First-principles data

Task: estimate the optB88-vdW result for gamma-P3N5 (remark: doubtful).
Answer: harmonic mean of the directional hole effective masses 1.051 m_0

Q: What does GGA-PBE give for C_N (next to 1 Nb and 1 Ta) in ordered Ta0.75Nb0.25NO (Cm, no. 8) (8.33% C)?
A: The cell spin magnetic moment is 0.999 μ_B and the largest single-site spin moment (m_max) is 0.249 μ_B.

Q: What does vdW-DF give for v_O⁰ (3-fold site) in InMnO3 (P6_3/mmc, no. 194) (30-atom cell) (remark: not the ground state)?
A: The density of states within about 0.4 eV of the Fermi energy is 0.184 states/eV per atom, the spin polarization near the Fermi level is 7.37 %, the cell spin magnetic moment is 23.27 μ_B and the largest single-site spin moment (m_max) is 3.664 μ_B.

Task: estimate the GGA-PBEsol result for the (001) surface plane of ordered Ge0.25Si0.75 (P2/m, no. 10) (13.4 Å film, hydrogen-capped).
Answer: z_max − z_min of the non-H nuclei in the slab 11.10 Å and minimum interatomic distance excluding H atoms 2.335 Å

Q: What does GGA-PBEsol give for the (10-11) surface plane of Ba2P (R-3m, no. 166) (3.9 Å film)?
A: The work function is 2.47 eV.

Task: estimate the PBE+D3(BJ) result for a two-dimensional structure of BiSbSeTe2 (R3m, no. 160) (3 layers).
Answer: cleavage energy 0.47 J/m2

Q: What does GGA-PBE give for Sb_Si in ordered Ge0.5Si0.5O2 (Cmmm, no. 65) (25% Sb)?
A: The cell parameter a is 6.347 Å, the b-axis lattice constant is 6.327 Å, the cell parameter along the c axis is 2.883 Å, the mean distance between the dopant and its 6 nearest neighbours is 2.051 Å and the relative change in volume per atom is 8.806 %.

Task: estimate the GGA-PBE result for Ba2CaPbZr4O12 (I4/mmm, no. 139) (remark: doubtful: it includes the strain energy of another functional's geometry).
Answer: formation enthalpy -3.02 eV/atom